Relaxed structures from a DFT study of interstitial Cu at the threading mixed (a+c) dislocation in ZnO (P63mc)

They can include metastable forms and reference structures, such as a clean host or a free molecule. Learned potentials proposed many of the starting structures, and made any amorphous part.

The defect in the dipole's cell (CuO336Zn336, charge +1), relaxed in r2SCAN:
673
Lattice="19.4025 -19.5811 2.2742 19.1206 19.5811 -3.3933 0 0 10.4225" pbc="T T T"
O 17.127 12.103 -1.952
O 23.571 12.128 -1.971
O 21.909 9.303 -1.949
O 20.369 12.105 -1.89
Zn 28.363 7.493 -1.767
O 22.176 14.927 -1.776
O 18.956 14.914 -1.734
O 15.714 14.97 -1.732
Zn 13.825 10.25 -1.636
Zn 26.74 10.254 -1.608
Zn 15.419 7.341 -1.505
O 17.692 17.729 -1.492
O 20.904 17.722 -1.543
Zn 26.891 4.745 -1.37
Zn 25.164 7.487 -1.425
Zn 17.041 10.196 -1.386
Zn 23.531 10.261 -1.375
Zn 25.203 13.062 -1.388
Zn 18.704 7.412 -1.301
Zn 21.961 7.455 -1.277
Zn 20.299 10.223 -1.302
Zn 15.5 13.038 -1.349
Zn 23.741 4.684 -1.158
Zn 18.75 13.009 -1.235
Zn 21.99 13.04 -1.247
Zn 20.519 4.665 -1.114
Zn 20.585 15.833 -1.058
Zn 28.9 2.1 -1.029
Zn 17.362 15.838 -1.019
Zn 35.798 0.973 -0.88
Zn 32.543 1.319 -0.89
Zn 22.555 1.904 -0.861
Zn 25.754 1.919 -0.935
Zn 19.324 18.635 -0.811
Zn 30.681 -0.539 -0.736
O 32.916 4.787 -0.655
Zn 24.514 -0.883 -0.567
Zn 27.707 -0.847 -0.599
O 11.66 1.899 -0.54
O 8.467 1.952 -0.513
Zn 34.603 3.785 -0.4
O 7.229 4.708 -0.289
Zn 13.014 0.566 -0.228
Zn 29.97 -3.601 -0.057
O 10.56 4.63 -0.13
O 9.029 7.466 -0.099
Zn 6.869 0.941 0.024
Zn 10.042 0.884 -0.001
O 29.866 4.791 0.023
O 10.688 10.279 0.026
O 31.831 -4.445 0.079
Zn 17.018 -3.741 0.13
Zn 3.679 0.929 0.062
O 12.31 7.384 0.167
O 28.264 7.546 0.197
Zn 5.596 3.741 0.255
Zn 8.843 3.719 0.307
O 13.96 4.412 0.346
Zn 31.572 4.044 0.44
Zn 7.358 6.539 0.428
O 13.879 10.279 0.356
O 26.665 10.306 0.359
Zn 31.633 -6.377 0.526
Zn 12.132 3.573 0.51
O 15.477 7.359 0.493
O 25.12 7.496 0.541
O 12.343 -4.729 0.632
O 26.854 4.722 0.595
Zn 10.594 6.466 0.599
Zn 29.937 6.652 0.623
O 17.064 10.236 0.601
O 23.489 10.293 0.597
O 15.528 13.108 0.637
O 25.132 13.125 0.584
Zn 15.574 -6.576 0.675
O 18.723 7.411 0.683
O 21.952 7.454 0.698
O 20.289 10.249 0.676
O 18.741 13.056 0.746
O 21.948 13.09 0.728
O 10.745 -7.49 0.8
O 17.249 4.556 0.768
O 23.74 4.657 0.815
Zn 12.222 9.265 0.797
Zn 28.338 9.396 0.818
O 33.883 -1.713 0.902
O 28.978 1.988 0.942
O 20.53 4.63 0.869
Zn 13.828 6.321 0.937
O 20.525 15.891 0.919
Zn 14.044 -3.926 1.034
Zn 33.433 -3.641 1.036
O 25.782 1.87 1.044
Zn 13.842 12.154 0.96
O 17.291 15.881 0.958
O 35.789 1.002 1.101
O 32.596 1.337 1.081
O 19.368 1.839 1.142
O 22.575 1.856 1.12
Zn 26.777 6.61 1.083
Zn 15.42 9.245 1.095
Zn 25.133 9.359 1.135
O 7.6 -7.467 1.193
Zn 12.424 -6.589 1.218
O 9.307 -4.688 1.213
O 30.636 -0.551 1.21
O 16.162 1.729 1.168
Zn 28.491 3.862 1.162
O 19.252 18.69 1.166
Zn 15.582 3.629 1.347
Zn 17.085 6.468 1.258
Zn 23.586 6.546 1.319
Zn 18.675 9.293 1.273
Zn 21.925 9.327 1.287
Zn 17.107 12.092 1.28
Zn 20.367 12.099 1.342
Zn 23.586 12.134 1.27
Zn 10.82 -9.34 1.403
O 24.52 -0.942 1.409
O 27.675 -0.9 1.363
Zn 20.354 6.526 1.375
Zn 15.575 14.954 1.362
O 6.224 -4.635 1.488
O 11.334 -1.944 1.509
O 14.921 -1.364 1.539
O 18.108 -1.01 1.534
O 21.32 -0.951 1.457
Zn 18.9 3.73 1.541
Zn 25.365 3.755 1.457
Zn 18.928 14.88 1.473
Zn 22.16 14.91 1.454
Zn 35.563 -0.9 1.57
Zn 22.16 3.743 1.56
O 34.53 3.885 1.554
Zn 9.26 -6.571 1.708
O 23.311 -3.74 1.727
O 26.546 -3.733 1.72
O 8.181 -1.818 1.664
Zn 32.49 -0.614 1.7
O 12.968 0.597 1.725
Zn 27.445 1.029 1.739
Zn 17.666 17.679 1.731
Zn 20.879 17.689 1.681
Zn 10.955 -3.833 1.762
O 20.108 -3.75 1.828
O 4.987 -1.827 1.778
Zn 24.202 0.967 1.818
Zn 30.71 1.548 1.802
Zn 17.817 0.913 1.906
Zn 20.987 0.955 1.867
Zn 34.244 1.975 1.867
O 23.367 -14.875 1.969
O 21.891 -6.542 1.999
O 25.133 -6.537 1.953
O 28.4 -6.518 2.05
O 29.877 -3.652 1.982
O 3.69 0.967 2.042
O 6.891 0.991 2.002
O 10.057 0.962 1.97
O 20.154 -14.874 2.061
O 21.904 -12.106 2.113
O 25.148 -12.094 2.072
O 23.564 -9.321 2.075
O 26.825 -9.308 2.109
O 16.952 -3.874 2.088
Zn 7.846 -3.707 2.1
Zn 26.131 -1.824 2.132
Zn 29.35 -1.698 2.054
Zn 14.851 0.639 2.093
O 20.337 -9.337 2.197
O 18.684 -6.587 2.207
Zn 19.748 -1.851 2.242
Zn 22.935 -1.841 2.158
O 5.614 3.784 2.238
O 16.99 -14.82 2.279
O 18.694 -12.085 2.297
Zn 4.669 -3.714 2.262
Zn 13.053 -1.453 2.329
Zn 9.841 -0.964 2.346
O 31.379 3.691 2.274
O 8.884 3.788 2.296
Zn 19.884 -18.671 2.407
Zn 24.928 -4.629 2.427
Zn 28.174 -4.588 2.44
Zn 16.578 -1.966 2.355
Zn 6.612 -0.911 2.446
O 7.374 6.571 2.409
O 17.112 -9.324 2.481
O 31.669 -6.411 2.527
Zn 21.734 -4.642 2.486
Zn 3.401 -0.926 2.521
O 12.215 3.684 2.513
Zn 21.782 -15.862 2.573
O 15.488 -12.068 2.636
Zn 23.52 -7.438 2.642
O 15.483 -6.538 2.638
Zn 33.057 4.654 2.61
O 10.638 6.506 2.586
O 29.857 6.543 2.588
Zn 18.603 -15.866 2.713
Zn 23.536 -13.048 2.68
Zn 25.188 -10.233 2.713
Zn 26.747 -7.414 2.673
Zn 18.613 -4.69 2.683
Zn 11.74 1.747 2.682
Zn 5.3 1.89 2.725
Zn 8.504 1.881 2.721
Zn 20.33 -13.057 2.79
Zn 21.976 -10.256 2.763
Zn 28.417 -10.246 2.812
Zn 20.34 -7.465 2.775
Zn 2.101 1.866 2.777
O 12.269 9.282 2.797
O 28.265 9.328 2.783
O 13.918 -9.3 2.905
Zn 29.968 -7.408 2.861
O 13.841 -3.65 2.885
Zn 7.24 4.671 2.941
O 13.882 6.33 2.941
Zn 17.157 -13.022 3.047
Zn 18.778 -10.244 2.963
Zn 31.509 -4.438 2.962
O 13.889 12.172 2.998
O 12.313 -12.04 3.115
Zn 17.158 -7.461 3.079
O 33.363 -3.629 3.06
O 28.364 3.719 3.129
Zn 10.539 4.579 3.083
O 26.703 6.531 3.05
Zn 8.99 7.443 3.128
O 15.453 9.244 3.093
O 25.089 9.321 3.103
O 12.332 -6.496 3.185
Zn 15.496 -4.65 3.184
O 17.115 6.437 3.247
O 23.573 12.128 3.24
Zn 15.593 -10.232 3.317
Zn 30.047 4.72 3.275
O 23.542 6.494 3.292
O 18.685 9.282 3.257
O 21.909 9.303 3.262
Zn 10.602 10.248 3.269
O 17.118 12.11 3.273
O 20.372 12.101 3.322
O 10.734 -9.271 3.369
O 15.644 3.556 3.354
O 25.286 3.68 3.429
O 20.345 6.486 3.354
Zn 12.239 7.361 3.376
Zn 28.364 7.495 3.445
O 22.186 14.925 3.429
O 15.712 14.991 3.392
Zn 13.996 -12.968 3.488
O 35.457 -0.878 3.537
O 18.904 3.667 3.53
O 22.12 3.676 3.541
Zn 13.841 4.401 3.527
O 18.989 14.897 3.458
Zn 14.003 -7.457 3.55
Zn 13.819 10.243 3.566
Zn 26.74 10.255 3.603
O 9.168 -6.493 3.674
O 10.808 -3.693 3.724
O 32.42 -0.624 3.659
O 27.339 0.964 3.724
Zn 15.416 7.339 3.705
O 17.692 17.736 3.717
O 20.904 17.725 3.662
Zn 12.41 -10.201 3.772
O 20.934 0.879 3.845
O 24.125 0.888 3.799
O 30.63 1.368 3.772
O 34.229 2.084 3.841
Zn 26.886 4.753 3.841
Zn 25.162 7.491 3.786
Zn 17.037 10.198 3.818
Zn 23.531 10.261 3.836
Zn 15.488 13.06 3.828
Zn 25.203 13.064 3.822
Zn 12.515 -4.664 3.883
O 17.771 0.842 3.882
Zn 18.701 7.414 3.908
Zn 21.958 7.457 3.934
Zn 20.298 10.22 3.907
Zn 10.846 -7.44 4.048
Zn 33.798 -1.895 4.019
O 29.207 -1.727 4.026
Zn 17.211 4.603 3.979
Zn 18.755 13.001 3.975
Zn 21.991 13.04 3.961
O 7.746 -3.622 4.07
O 22.867 -1.912 4.135
O 26.056 -1.898 4.11
O 14.767 0.588 4.052
Zn 20.513 4.669 4.097
Zn 23.731 4.692 4.053
Zn 17.427 15.829 4.139
Zn 20.604 15.834 4.147
O 4.595 -3.646 4.236
O 19.684 -1.927 4.218
Zn 28.886 2.111 4.17
O 16.572 -2.096 4.33
O 12.957 -1.309 4.29
O 9.741 -0.867 4.331
Zn 35.755 0.92 4.305
Zn 32.548 1.28 4.318
Zn 22.538 1.912 4.35
Zn 25.724 1.946 4.273
O 19.881 -18.632 4.387
Zn 7.644 -7.449 4.441
O 24.833 -4.688 4.403
O 28.014 -4.672 4.421
O 6.528 -0.834 4.425
Zn 16.145 1.861 4.38
Zn 19.344 1.91 4.369
Zn 19.33 18.639 4.401
Zn 9.341 -4.712 4.463
O 21.644 -4.698 4.457
O 3.329 -0.863 4.498
Zn 30.62 -0.504 4.492
O 21.781 -15.826 4.552
O 23.477 -7.462 4.617
O 18.5 -4.758 4.648
Zn 24.46 -0.869 4.641
Zn 27.581 -0.765 4.621
O 32.918 4.778 4.559
O 18.577 -15.825 4.687
O 23.531 -13.02 4.657
O 21.941 -10.25 4.735
O 25.183 -10.226 4.692
O 20.266 -7.489 4.742
O 26.736 -7.438 4.657
Zn 6.22 -4.651 4.729
Zn 21.285 -0.878 4.689
O 5.25 1.948 4.702
O 11.656 1.902 4.672
O 8.463 1.953 4.698
O 20.299 -13.033 4.763
O 28.433 -10.248 4.8
Zn 29.46 -3.455 4.846
Zn 11.251 -2.067 4.753
Zn 14.883 -1.293 4.77
Zn 18.084 -0.901 4.76
O 2.039 1.917 4.753
Zn 34.6 3.763 4.811
O 18.716 -10.246 4.931
O 29.962 -7.464 4.866
O 31.182 -4.625 4.933
Zn 8.143 -1.867 4.896
O 7.229 4.714 4.926
O 17.097 -12.996 5.011
O 17.056 -7.507 5.045
Zn 23.246 -3.673 4.96
Zn 26.407 -3.657 4.966
Zn 4.959 -1.861 5.009
Zn 13.009 0.567 4.984
O 15.328 -4.767 5.136
Zn 20.091 -3.671 5.063
O 10.559 4.636 5.082
O 9.035 7.485 5.119
Zn 18.317 -17.716 5.16
Zn 23.403 -14.908 5.206
Zn 21.885 -6.49 5.236
Zn 25.088 -6.485 5.183
Zn 6.864 0.941 5.236
Zn 10.037 0.885 5.21
O 29.873 4.789 5.238
Zn 20.212 -14.917 5.305
Zn 25.148 -12.101 5.306
O 15.503 -10.266 5.282
Zn 23.562 -9.3 5.312
Zn 26.79 -9.293 5.336
Zn 28.31 -6.428 5.291
Zn 17.008 -3.739 5.341
Zn 3.67 0.928 5.273
O 10.697 10.34 5.262
O 13.89 -13.041 5.449
Zn 21.934 -12.114 5.354
Zn 20.368 -9.316 5.441
Zn 31.579 -6.54 5.39
O 12.31 7.4 5.377
O 28.267 7.544 5.409
Zn 17.081 -14.879 5.528
Zn 18.759 -12.103 5.543
O 13.89 -7.514 5.513
Zn 18.716 -6.534 5.452
Zn 5.595 3.742 5.467
Zn 8.843 3.721 5.52
Zn 31.575 4.023 5.647
O 13.958 4.417 5.557
Zn 7.364 6.546 5.642
O 13.874 10.318 5.563
O 26.666 10.304 5.57
O 12.318 -10.26 5.735
Zn 17.176 -9.338 5.726
Zn 12.13 3.575 5.723
O 15.472 7.366 5.703
O 12.343 -4.726 5.843
O 26.853 4.722 5.807
Zn 10.597 6.472 5.812
Zn 29.941 6.65 5.834
O 25.121 7.495 5.753
O 17.063 10.228 5.807
O 23.49 10.29 5.808
O 15.55 13.135 5.832
O 25.136 13.123 5.794
Zn 15.574 -12.122 5.884
Zn 15.57 -6.573 5.885
O 18.721 7.409 5.894
O 21.95 7.453 5.91
O 20.288 10.245 5.887
O 21.954 13.087 5.938
O 10.745 -7.489 6.011
O 33.88 -1.699 6.039
O 17.246 4.558 5.98
O 23.736 4.659 6.027
Zn 12.223 9.28 6.008
Zn 28.339 9.394 6.029
O 18.753 13.059 5.959
O 28.971 1.99 6.144
O 20.527 4.63 6.08
O 17.431 15.898 6.123
O 20.577 15.896 6.125
Zn 14.004 -9.349 6.152
Zn 14.042 -3.919 6.248
Zn 13.824 6.326 6.15
Zn 13.886 12.146 6.24
O 35.784 1.036 6.289
O 32.597 1.347 6.288
O 22.565 1.858 6.332
O 25.767 1.88 6.255
Zn 26.778 6.611 6.294
Zn 15.414 9.249 6.307
Zn 25.134 9.358 6.347
Zn 12.419 -12.1 6.36
O 7.601 -7.466 6.404
Zn 12.423 -6.587 6.428
O 9.308 -4.686 6.424
O 30.622 -0.538 6.437
O 16.16 1.73 6.379
O 19.363 1.84 6.353
Zn 28.492 3.865 6.368
O 19.298 18.701 6.376
Zn 17.081 6.47 6.469
Zn 23.585 6.548 6.532
Zn 18.676 9.287 6.487
Zn 21.925 9.325 6.499
Zn 17.129 12.072 6.482
Zn 23.592 12.13 6.481
Zn 10.821 -9.339 6.614
O 24.49 -0.935 6.618
O 27.62 -0.848 6.584
Zn 15.579 3.63 6.56
Zn 20.352 6.525 6.587
Zn 20.378 12.091 6.555
O 6.227 -4.634 6.697
Zn 33.911 -3.499 6.653
O 11.333 -1.942 6.72
O 14.915 -1.367 6.748
O 18.1 -1.011 6.746
O 21.306 -0.95 6.669
Zn 35.572 -0.854 6.734
Zn 25.36 3.764 6.675
Zn 15.901 14.873 6.741
Zn 19.019 14.869 6.708
Zn 22.194 14.901 6.671
Zn 31.03 -4.437 6.848
Zn 18.896 3.731 6.754
Zn 22.156 3.744 6.774
O 34.529 3.89 6.768
Zn 9.26 -6.57 6.918
O 23.275 -3.738 6.941
O 26.462 -3.723 6.949
O 29.448 -3.471 6.852
O 8.181 -1.815 6.874
Zn 32.491 -0.604 6.878
O 12.966 0.598 6.937
Zn 17.72 17.69 6.947
Zn 20.91 17.69 6.899
Zn 10.955 -3.831 6.973
O 20.092 -3.751 7.04
O 4.987 -1.825 6.987
Zn 24.192 0.973 7.034
Zn 27.43 1.073 6.977
Zn 30.707 1.56 7.013
O 18.243 -17.667 7.132
Zn 17.813 0.913 7.12
Zn 20.981 0.956 7.081
Zn 34.24 1.982 7.089
O 23.364 -14.876 7.182
O 21.887 -6.545 7.212
O 25.125 -6.534 7.167
O 6.891 0.994 7.213
O 10.055 0.965 7.18
O 20.144 -14.885 7.275
O 21.902 -12.112 7.325
O 25.152 -12.091 7.286
O 23.565 -9.326 7.289
O 26.835 -9.294 7.322
O 28.412 -6.436 7.29
O 16.944 -3.876 7.3
Zn 7.847 -3.705 7.311
Zn 26.098 -1.809 7.347
Zn 29.287 -1.581 7.339
Zn 14.85 0.638 7.302
O 3.69 0.971 7.252
O 20.336 -9.342 7.41
O 18.681 -6.59 7.419
Zn 22.917 -1.838 7.379
O 5.618 3.791 7.449
O 16.983 -14.83 7.491
O 18.692 -12.092 7.509
Zn 4.675 -3.712 7.471
Zn 19.738 -1.851 7.457
Zn 13.05 -1.45 7.542
O 31.378 3.684 7.489
O 8.885 3.793 7.508
Zn 19.866 -18.681 7.617
O 31.643 -6.255 7.628
Zn 16.571 -1.967 7.568
Zn 9.839 -0.961 7.557
O 7.387 6.589 7.622
O 17.111 -9.329 7.693
Zn 21.709 -4.648 7.703
Zn 24.872 -4.636 7.656
Zn 3.401 -0.923 7.729
Zn 6.611 -0.909 7.657
O 12.215 3.688 7.724
Zn 21.777 -15.867 7.784
O 15.488 -12.073 7.848
O 15.482 -6.541 7.849
Zn 28.064 -4.526 7.776
Zn 33.052 4.659 7.818
O 10.642 6.515 7.797
O 29.856 6.539 7.8
Zn 18.591 -15.887 7.919
Zn 23.538 -13.048 7.892
Zn 25.196 -10.228 7.924
Zn 23.515 -7.445 7.853
Zn 26.755 -7.399 7.865
Zn 18.602 -4.694 7.897
Zn 11.737 1.751 7.893
Zn 5.3 1.896 7.935
Zn 8.503 1.886 7.932
Zn 20.326 -13.067 8.001
Zn 21.976 -10.261 7.974
Zn 28.427 -10.226 8.033
Zn 20.335 -7.471 7.985
Zn 2.101 1.87 7.986
O 12.286 9.285 7.998
O 28.264 9.325 7.994
O 13.918 -9.302 8.116
Zn 29.984 -7.346 8.109
O 13.841 -3.652 8.1
Zn 18.777 -10.251 8.175
Zn 7.244 4.685 8.15
O 13.884 6.331 8.152
O 13.895 12.179 8.224
Zn 17.155 -13.033 8.258
O 12.315 -12.042 8.325
Zn 17.156 -7.466 8.291
O 28.363 3.7 8.339
Zn 10.539 4.587 8.294
O 26.704 6.524 8.262
Zn 9.004 7.474 8.335
O 15.458 9.245 8.3
O 25.089 9.319 8.315
O 12.332 -6.498 8.395
Zn 15.492 -4.655 8.397
Zn 15.593 -10.238 8.529
Zn 30.042 4.714 8.484
O 17.118 6.436 8.458
O 23.545 6.487 8.505
O 18.688 9.28 8.469
Zn 10.652 10.314 8.458
O 10.735 -9.274 8.58
Cu 32.498 -4.79 8.559
O 33.813 -3.457 8.563
O 15.647 3.555 8.566
O 25.296 3.66 8.647
O 20.348 6.483 8.566
Zn 12.243 7.37 8.589
Zn 13.996 -12.976 8.697
O 35.571 -0.798 8.707
O 18.908 3.665 8.743
Zn 13.843 4.403 8.739
Zn 14.002 -7.461 8.762
O 32.479 -0.582 8.833
O 22.127 3.67 8.754
O 9.17 -6.494 8.885
O 10.81 -3.693 8.935
Zn 12.411 -10.205 8.983
O 24.145 0.876 9.015
O 27.379 0.916 8.963
O 30.633 1.345 8.981
Zn 12.514 -4.667 9.094
O 17.779 0.84 9.095
O 20.947 0.875 9.06
O 34.241 2.096 9.064
Zn 17.214 4.603 9.19
Zn 10.847 -7.442 9.259
O 7.754 -3.622 9.28
O 26.124 -1.904 9.325
O 29.359 -1.892 9.32
O 14.773 0.585 9.261
O 4.615 -3.646 9.445
O 19.703 -1.927 9.433
O 22.906 -1.912 9.356
Zn 33.945 -1.655 9.372
O 16.581 -2.096 9.543
O 12.963 -1.31 9.503
O 9.747 -0.867 9.542
O 19.88 -18.628 9.597
O 24.937 -4.666 9.635
O 6.538 -0.834 9.635
Zn 16.15 1.859 9.591
Zn 19.354 1.907 9.58
Zn 7.647 -7.451 9.652
Zn 9.346 -4.715 9.675
O 21.686 -4.689 9.675
O 3.35 -0.86 9.706
O 21.784 -15.821 9.762
O 23.504 -7.447 9.829
O 28.312 -4.583 9.753
O 18.579 -15.816 9.893
O 23.539 -13.011 9.868
O 21.952 -10.242 9.947
O 25.203 -10.207 9.903
O 26.79 -7.405 9.851
O 18.518 -4.754 9.862
Zn 6.234 -4.654 9.942
Zn 21.311 -0.884 9.899
O 5.257 1.948 9.912
O 20.304 -13.027 9.973
O 28.468 -10.204 10.016
O 20.279 -7.483 9.953
Zn 11.256 -2.068 9.965
Zn 14.89 -1.293 9.984
Zn 18.097 -0.904 9.971
O 2.054 1.923 9.962
O 18.722 -10.242 10.142
O 30.116 -7.356 10.096
Zn 8.151 -1.869 10.107
O 17.099 -12.992 10.222
Zn 23.306 -3.678 10.171
Zn 26.557 -3.655 10.169
Zn 4.973 -1.862 10.222
O 17.063 -7.505 10.256
O 15.337 -4.768 10.349
Zn 20.116 -3.673 10.275
Zn 18.317 -17.707 10.364
Zn 23.406 -14.901 10.416
Zn 21.901 -6.488 10.447
Zn 25.123 -6.481 10.397
Zn 20.214 -14.912 10.513
Zn 25.156 -12.087 10.515
O 15.505 -10.264 10.493
Zn 23.573 -9.291 10.523
Zn 26.809 -9.267 10.549
Zn 28.382 -6.435 10.491
Zn 21.94 -12.108 10.564
Zn 17.082 -14.877 10.737
O 13.888 -13.038 10.659
Zn 20.374 -9.312 10.652
O 13.892 -7.513 10.725
Zn 18.724 -6.534 10.663
Zn 18.761 -12.1 10.753
O 12.318 -10.261 10.947
Zn 17.179 -9.337 10.938
Zn 15.575 -12.121 11.094
Zn 14.004 -9.35 11.363
Zn 12.417 -12.101 11.573
O 18.274 -17.64 12.338
